compound; system; method; remark; BE vs. interstitial H at depth 8.4 Å in Si (E_F at Si CB edge, positive = bound) [eV]
N on Si's site with added H near the interface of Si2N2O on Si(001); 3.9 Å into the Si from interface 1; HSE06 hybrid DFT; "one site in one model; includes a wider rearrangement of the stack; not checked against measurements"; 2.63